Simulation summary

Q: What does DFT (r2SCAN) give for HfZrTi<sub>6</sub>Mn<sub>4</sub> [I4/mmm] (at a pressure of 20 GPa) (remark: doubtful: the average over energy may be far from the value at the Fermi level itself, and can even change the other way)?
A: The density of states N(E) averaged over approximately E<sub>F</sub> ± 0.4 eV is 1.011 states/eV per atom.

Task: estimate the DFT (r2SCAN) result for Ta<sub>2</sub>TiSi<sub>2</sub>C<sub>5</sub> [P3m1] (P3m1-type order, 10% pairs of dissimilar atoms).
Answer: density of states N(E) averaged over approximately E<sub>F</sub> ± 0.4 eV 0.246 states/eV per atom and relative energy vs. the P3m1 ordering with 20% heteroatomic pairs -2.369 meV/atom

Q: What does DFT (PBEsol) give for Sc<sub>5</sub>HfN<sub>5</sub> [C2/m] (at a pressure of 6 GPa)?
A: The density of states N(E) averaged over approximately E<sub>F</sub> ± 0.4 eV is 0.271 states/eV per atom.

Task: estimate the DFT (PBEsol) result for TaNb<sub>6</sub>WC<sub>4</sub> [P3m1] ((0001) plane strained biaxially by -1%).
Answer: density of states N(E) averaged over approximately E<sub>F</sub> ± 0.4 eV 0.438 states/eV per atom, strain energy 4.575 meV/atom and mean in-plane normal stress in the tension-positive convention -5.553 GPa